DFT results

We ran PBE on tetragonal NbHfC2 [P4/mmm] (remark: doubtful: it includes the strain energy of another functional's geometry) and found that its energy of mixing from HfC and NbC in the Fm-3m structure is 4.597 meV/atom.